DFT results

According to DFT (PBEsol), tetragonal Ba2YNbO6 in P4/mmm, no. 123 has a mean electron mass of 0.69 m_e.
According to LDA (VWN), alpha-SnSe (uniaxial [010] strain of +1.5%) has a mean electron mass of 0.13 m_e.
According to DFT-LDA, tetragonal SnSi4Ge5 in I-4, no. 82 (remark: doubtful) has a mean electron mass of 0.26 m_e.
According to GFN1-xTB (tight binding), a two-dimensional crystal of Mo2SeS3 has a mean electron mass of 0.55 m_e.
According to DFT (PBEsol), monoclinic Ge3Si3N8 in C2, no. 5 (biaxially strained by +1.6% in the (001) plane) has a mean electron mass of 0.35 m_e.
According to r2SCAN meta-GGA, BaSrTi2O6 in P4/mmm (+3% biaxial strain in the (001) plane, other dimensions held) has a mean electron mass of 0.65 m_e.
At the PBE+D3 level, cubic Ca3PCl3 in Pm-3m, no. 221 shows a mean electron mass of 0.44 m_e.
According to DFT-LDA, MgCdZn3S5 in R3m has a mean electron mass of 0.17 m_e.